HSE06 predicts that Al on Ga's site next to N on O's site in beta-Ga2O3 (C2/m) (remark: shallow levels aren't counted) has a most negative stable charge state of -1 e.